Pb6S2SeTe3 (C2/m) by r2SCAN0 => calculated smallest direct gap 1.857 eV